aminated (001) surface of monoclinic HfO<sub>2</sub> with 3.8 bridging NH<sub>2</sub> and 3.8 bridging OH groups per nm², C atom (bonded to H, N and C; one of 2 alike) of intact adsorbed pyridine, coverage 0.95 per nm²
functional: r2SCAN ΔSCF on r2SCAN+rVV10 geometries
remark: not checked against measurements; the surface is metastable, as it has a lower form; less sure, as electrons probably drifted into a level that the hole pulls down
core-level C 1s binding-energy shift relative to C bonded to H, N and C in gaseous pyridine: -0.75 eV
final-state (screening) part of the C 1s shift (relative to C bonded to H, N and C in gaseous pyridine): -1.33 eV

hexagonal La2O3 [P-3m1], Si on La's site next to Y on La's site, charge 0, spin 1/2, about Cs symmetry, nucleus: La with 7 O at 2.35 to 2.75 Å, 6.64 Å from the atom with the most spin, mean of 2 alike
functional: HSE
remark: this charge is never the stable one; the isotropic part lacks core polarization
isotropic HFCC for lanthanum-139: 13.5 MHz
axial component T of the ¹³⁹La A-tensor (A∥ = a<sub>iso</sub> + 2T): -0.22 MHz

TiO<sub>2</sub>:Mg,Sb (rutile, 1 Mg_Ti + 2 Sb_Ti in 16 f.u.), lowest arrangement found, stress-free, space group Cm, the ideal rutile cell's axes a ≤ b
functional: r2SCAN+rVV10
remark: not checked against measurements; the rutile cell can't hold a distortion that may lower it; functionals disagree on whether it's polar; the cell is polar, so this may be a frozen ferroelectric's response; its symmetry isn't settled; undoped rutile TiO2 comes out much too soft; includes local shifts around the defects
point-charge polarization with formal ionic charges: 2.7 μC/cm²

orthorhombic titanium silicide (TiSi<sub>2</sub>) [Fddd, no. 70], Nb diffusing interstitially, axes a < b < c
functional: optB86b-vdW on r2SCAN geometries
remark: not checked against measurements
energy of the true interstitial relative to the lowest-energy configuration, in which it occupies a host site: 0.44 eV

B3-type GaN with cation-site occupancies of 25% Ca and 12.5% Nb, stress-free, one quasi-random Ga30Ca12Nb6N48 cell
functional: r2SCAN+rVV10
ECN of N: 3.3
mean bond length around N: 1.981 Å

Al(N(CH3)2)2Cl adsorbed on Al/Cu-terminated θ-CuAl2(101)
functional: RPBE//rev-vdW-DF2
remark: the same calculation in rev-vdW-DF2 missed its lab check on binding energies
adsorption Gibbs free energy ΔG<sub>ads</sub>(T, p) at T = 200 °C and p = 10 Pa, harmonic approximation: 0.66 eV
adsorption Gibbs free energy ΔG<sub>ads</sub>(T, p) at T = 300 °C and p = 10 Pa, harmonic approximation: 0.98 eV
adsorption Gibbs free energy ΔG<sub>ads</sub>(T, p) at T = 400 °C and p = 10 Pa, harmonic approximation: 1.29 eV

V_O near the a-Al<sub>2</sub>O<sub>3</sub>/bixbyite-In<sub>2</sub>O<sub>3</sub>(001) interface, 4.8 Å into the bixbyite In2O3 from interface 2, at a site bonded to 4 In, Fermi level at the VBM of bixbyite In2O3, against O2 molecules
functional: HSE
remark: one site in one model; not converged with the cell's size; not checked against measurements
defect formation energy E<sub>f</sub> for q = +2: -1.05 eV
defect formation energy E<sub>f</sub> for q = +1: 1.40 eV

non-crystalline In–Ga–Zn oxide with [In]:[Ga]:[Zn] = 2:1:3, O atom (bonded to 2 In, 1 Ga and 1 Zn; 3.01 Å from the defect) at an O vacancy (charge +2; the missing O was bonded to 2 In and 2 Zn; nearest metals Zn at 2.1 Å, In at 2.3 Å, In at 2.3 Å, Zn at 2.4 Å and Zn at 3.5 Å)
functional: HSE06 on r2SCAN geometries
remark: such values missed their lab check; a learned potential made the glass
C_Q(¹⁷O): -3.39 MHz

bare Si(100), with buckled dimers (p(2×2)), surface Si atom (bonded to 3 Si, and to O of the adsorbate; 0.3 Å below the adsorbate-free surface's top heavy atom; one of 2 alike) beside reacted RuO4 (inserted into a surface Si-Si bond), coverage 0.85 per nm²
functional: r2SCAN+rVV10
remark: other products may be lower
Si-Si bond length (min): 2.33 Å
largest bond length d(Si–Si): 2.44 Å
Si(surface)-O(adsorbate) bond distance: 1.63 Å

an isolated pair of neutral Ta and Pb atoms, lowest electronic state found, spin-unrestricted
functional: scalar-relativistic r2SCAN
N<sub>α</sub> − N<sub>β</sub> at R = 1 Å: 1
N<sub>α</sub> − N<sub>β</sub> at R = 1.1 Å: 1
N<sub>α</sub> − N<sub>β</sub> at R = 1.2 Å: 3
N<sub>α</sub> − N<sub>β</sub> at R = 1.3 Å: 3
N<sub>α</sub> − N<sub>β</sub> at R = 1.4 Å: 3
N<sub>α</sub> − N<sub>β</sub> at R = 1.5 Å: 3

gallium zinc oxide (amorphous, 5 Ga per 1 Zn), Ga atom (bonded to 4 O at 1.80 to 1.89 Å) (the 3rd highest in coupling of 3 such), defect-free, quenched sample 5
functional: r²SCAN
remark: such values missed their lab check; a learned potential made the glass
⁷¹Ga QCC (C_Q): -30.8 MHz
η<sub>Q</sub>: 0.34

SiO2 on the polar faces of Al0.25Ga0.75N, Al atom (bonded to 4 N at 1.89 to 1.92 Å; 5.6 Å from the defect's centre; 3.9 Å into the Al0.25Ga0.75N from the interface at the N face (000-1) of Al0.25Ga0.75N) at interstitial H (charge +1; 5.1 Å into the Al0.25Ga0.75N from the interface at the N face (000-1) of Al0.25Ga0.75N) in a stack
functional: HSE
remark: one small model of the interface
aluminum partial atomic charge (IAO scheme, ground state): 1.08 e

O-deficient, Sr-doped monoclinic ZrO<sub>2</sub> (P21/c), 6.25% of cation sites holding Sr and 3.12% of O sites empty for charge neutrality, clamped to the polar phase's (001) plane at +2% biaxial strain, in its own lowest orientation, one quasi-random Zr30Sr2O62 cell
functional: r2SCAN+rVV10
remark: not checked against measurements; the monoclinic phase is strongly distorted
relative energy (polar Pca2_1 film = 0): -28.1 meV per formula unit

amorphous In-Ga-Zn oxide (In:Ga:Zn = 3:1:2), In atom (bonded to 5 O; to 6 O without the defect; 2.28 Å from the defect) at an O vacancy with one H 2.3 Å away (charge -1; as H on metal; the missing O was bonded to 3 In and 1 Ga; the metals nearest to the vacant site are Ga at 1.8 Å, In at 2.1 Å, In at 2.3 Å, In at 2.7 Å and Zn at 3.0 Å)
functional: r²SCAN
remark: such values missed their lab check, which had only other elements; a learned potential made the glass; the structure isn't a minimum in HSE06; it may ionize in a larger cell; metals trap two of the electrons, and in HSE06 such forms are almost never as stable as charge +1; the sign means little, as η is near 1
nuclear quadrupole interaction constant C_Q(¹¹⁵In): -113 MHz
η<sub>Q</sub>: 0.95

hydroxylated monoclinic ZrO2(-111), with 4.5 bridging OH per nm², reaction O-H* + Zr(NEt2)4 → O-Zr(NEt2)3* + HNEt2 (first ligand exchange), 1.33 nm² cell
functional: HSE06-D3(BJ)//r2SCAN+rVV10
energy of the slab's lowest unoccupied state relative to the vacuum level after reaction and removal of any gas-phase product: -1.38 eV

bixbyite In<sub>2</sub>O<sub>3</sub> [Ia-3, no. 206], In-site Re, on the In site with 6 O neighbours at a mean 2.19 Å, net spin 0 μB at charge +4 and 1 μB at charge +3
functional: r²SCAN
remark: such values missed their lab check
Franck–Condon shift d<sub>FC</sub> in charge state +4, from the geometry of charge state +3: 0.65 eV
Huang–Rhys factor in charge state +4, starting from the geometry of charge state +3: 14
1D effective phonon energy ħΩ, charge +4, +4/+3 CCD: 40 meV
Franck–Condon shift d<sub>FC</sub> in charge state +3, from the geometry of charge state +4: 0.69 eV
Huang–Rhys factor in charge state +3, starting from the geometry of charge state +4: 15
1D effective phonon energy ħΩ, charge +3, +4/+3 CCD: 41 meV

diffusion of the pair of substitutional As and a vacancy on Si sites along the coherent interface of C54 TiSi2(001) with O-terminated α-quartz SiO2(0001), matched at 1:1 surface cells, rotated by 0.1°, SiO2 strained by -2.9% and -3.4%, with a the shortest axis and c the longest
functional: GGA-PBEsol
remark: the same calculation in r2SCAN missed its lab check; an idealized interface
migration barrier E<sub>m</sub>, [110] direction: 1.68 eV
in-plane hopping barrier perpendicular to [110]: 1.68 eV
migration barrier along the easiest direction, referenced to bulk: 0.91 eV
migration barrier in the easiest direction minus the bulk's, plus the segregation energy: -1.66 eV

indium gallium oxide (amorphous, 1 In per 1 Ga), Ga atom (bonded to 4 O at 1.81 to 1.93 Å), defect-free, quenched sample 5
functional: HSE06 on r2SCAN geometries
remark: such values missed their lab check; a learned potential made the glass
⁷¹Ga QCC (C_Q): -27.7 MHz

the gas-phase dissociative ionization e⁻ + BMe2(NiPr2) → BMe2 + NiPr2⁺ (rearranged) + 2 e⁻
functional: PBE0-D3(BJ)//ωB97X-D3(BJ)
remark: not checked against measurements
thermochemical onset at 0 K: 9.55 eV

gas-phase dissociation ZrH(vinyl)3⁻ (rearranged) → ZrH(vinyl)2⁻ (rearranged) + C2H3
functional: ωB97M-V//ωB97X-D3(BJ)
remark: not checked against measurements; a ground state's spin is unsure
energy of dissociation at 0 K: 3.34 eV

hydroxylated α-cristobalite SiO<sub>2</sub>(101) (single silanols, 4.9 OH/nm²), gain peak (mostly the bend of OH bonded to Si) in the infrared difference spectrum (after less before, reacting groups only, field normal to the surface, 20 cm-1 line width) of the step Ge-O-H* + Hf(NMe2)4 → Ge-O-Hf(NMe2)3* + HNMe2 (earlier: GeCl4 binds at O-H and loses Cl as HCl, then H2O replaces the grafted group's Cl with OH, releasing HCl (three times)), 1.6 nm² cell
functional: r2SCAN+rVV10
remark: such values missed their lab check in r2SCAN+rVV10; the product may have lower forms
vibrational frequency in the harmonic approximation: 1119 cm⁻¹

bare (0001) surface of α-Al<sub>2</sub>O<sub>3</sub>, band of the Al-O stretch of O bonded to three Al and Hf (mixed with the motion of the slab's own bonds; antisymmetric Al-O stretch of O bonded to two Al and Hf; one mode per cell) at the reacting site before the step HfCl3* → HfCl2* + Cl* (earlier: HfCl4 dissociates at its bond to Cl), 1.4 nm² cell
functional: rev-vdW-DF2
remark: such values missed their lab check in r2SCAN+rVV10; other bonds also changed, which the equation doesn't show; less sure, as it couples to atoms that were held
vibrational frequency in the harmonic approximation: 680 cm⁻¹

β-Si<sub>3</sub>N<sub>4</sub>, Si-site Tc, net spin 0 μB at charge -1 and 1 μB at charge -2
functional: HSE
remark: such values missed their lab check
photoluminescence linewidth at 0 K for recombination of a valence-band hole with the defect in charge state -2: 0.54 eV

single scandium solute atom on a substitutional site 3.7 Å below the (100) surface of rhodium
functional: rev-vdW-DF2
Sc height above the topmost atoms of the clean surface: -3.73 Å
displacement Δr of Sc from its nominal lattice site: 0.01 Å
shortest d(Sc–Rh): 2.72 Å
partial charge on Sc from Bader analysis: 1.43 e
greatest distance moved by a host atom: 0.08 Å

the aqueous cleavage of the Si-Ge bond of SiF3-Ge(SiH3)3 (a cluster model of SiGe) by F⁻, 3 further explicit waters, etchant at 1 mol/L, an alternative to the lowest path found, associative path
functional: LC-ωPBE-D3(BJ)/SMD//B3LYP-D4
remark: this method missed its lab check; rough, as a constrained structure stands in for a saddle; ωB97M-V's barriers for Ge and SiGe are far above those from measured etch rates
ΔG‡(25 °C, largest rise from reactants or any earlier minimum): 41.9 kJ/mol

cubic Cu [Fm-3m, no. 225], atomic iodine adsorbed on the (111) surface, unreconstructed, with the B step (close-packed, with a triangular microfacet), on the vicinal (332) surface with terraces 11.7 Å wide, one I per 7.6 Å of step, with I at the step, bonded to 2 Cu of the step's edge, 2 Cu of the terrace and 1 Cu of the step's foot
functional: GGA-PBEsol
remark: converged only to about 0.04 eV
work-function shift Δφ with respect to the clean surface: -0.06 eV

bare GaN(10-10) surface, ordered monolayer of the carboxylic acid C7H6O2 (R-COOH → RCOO* + H*, R = phenyl, H* on a surface anion)
functional: r2SCAN+rVV10 on rev-vdW-DF2 geometries
remark: this kind of calculation missed its lab check
packing density with the lowest energy per molecule among 2.43, 3.04 and 4.06: 3.04 molecules/nm²

gallium zinc oxide (amorphous, 1 Ga per 2 Zn), Zn atom (bonded to 4 O; 3.62 Å from the defect) at an O vacancy (charge +2; the missing O was bonded to 3 Zn; nearest metals Zn at 2.1 Å, Zn at 2.7 Å, Zn at 2.7 Å, Ga at 3.2 Å and Zn at 3.3 Å)
functional: r²SCAN
remark: such values missed their lab check; a learned potential made the glass; includes a lasting rearrangement of the glass
QCC C_Q for Zn-67: 25.2 MHz
η<sub>Q</sub>: 0.69

O vacancy near the interface of HfO2/SiO2 on Si(001) (model 2), 3.7 Å into the amorphous HfO2 from interface 3, the second interface of SiO2 with HfO2, at a site bonded to 3 Hf
functional: HSE
remark: one site in one model; one charge is only metastable; a lower structure may be missing; this method missed its lab check
E<sub>t</sub> − E<sub>v</sub> (+2/0), Si: 1.15 eV
CTL (+2/0) depth below the Si CBM: -0.03 eV
thermodynamic transition level ε(+2/0) relative to the valence band maximum of amorphous HfO<sub>2</sub>: 4.17 eV
thermodynamic transition level (+2/0), energy below the conduction band minimum of amorphous HfO<sub>2</sub>: 1.38 eV
thermodynamic transition level ε(+2/0) relative to the valence band maximum of amorphous SiO<sub>2</sub>: 4.74 eV
thermodynamic transition level (+2/0), energy below the conduction band minimum of amorphous SiO<sub>2</sub>: 2.73 eV

Ti at the Rh(111)/N-terminated wurtzite AlN(000-1) coincidence interface, one solute atom per 0.75 nm², matched at 4:3 surface cells, rotated by 30°, AlN strained by -0.1% and -0.1%
functional: RPBE
remark: the same calculation in r2SCAN missed its lab check; an idealized interface, with no sites tried inside the AlN
Rice-Wang ΔW<sub>sep</sub> per solute, solute retained on the cleaved Rh surface (< 0 embrittling): 0.48 eV

single B adatom on the W(100) surface
functional: GGA-PBEsol
remark: the same calculation in r2SCAN+rVV10 missed its lab check on barriers
E<sub>a</sub> for hopping along the fast-diffusion direction: 2.127 eV
surface migration energy by the hopping mechanism, second easiest direction: 2.135 eV

SiO<sub>2</sub>/Si<sub>0.75</sub>Ge<sub>0.25</sub>(001) interface with the Si<sub>0.75</sub>Ge<sub>0.25</sub> strained to Si, Si dangling bond (backed by two Si and one Ge, a model of the Pb1 centre) with N in place of the Si near the interface, 1.0 Å into the Si0.75Ge0.25 from interface 1
functional: HSE
remark: one site in one model
spin-only total magnetic moment of the supercell, charge state 0: 0.00 μ_B
distance from the N atom to its nearest bonded neighbor, Si, in the 0 charge state: 1.744 Å
atomic charge of N in the intrinsic atomic orbital basis, charge state 0: -1.00 e